First-principles data

When Zn2HgS2Se in No. 8 is calculated with Stillinger-Weber (force field) (remark: without LO-TO splitting), the highest Γ-point phonon frequency is 445 cm^-1.
We ran DFT (r2SCAN) on Zr3MoC4 in No. 12 and found that its cell volume per atom is 12.2 Å^3/atom.
When Sn2GeSiO8 in No. 35 (-1.2% biaxial strain in the (010) plane) is calculated with DFT (PBEsol), the electron effective mass is 0.25 m0.
We ran PET-OMat-S (machine-learned potential) on YAlN2 in No. 166 (on the lattice of ScAlN2) (remark: without LO-TO splitting) and found that its highest Γ-point phonon frequency is 728 cm^-1.